{"formula": "orthorhombic ordered Ge0.25Si0.75", "sg": "Pmn2_1, orthorhombic", "xc": "GFN1-xTB (tight binding)", "hole mass (harmonic mean over directions) [m_e]": 0.258}
{"formula": "trigonal C2Si", "sg": "P3m1, trigonal", "xc": "DFT-PBE", "remark": "without LO-TO splitting", "top optical phonon [cm-1]": 1104}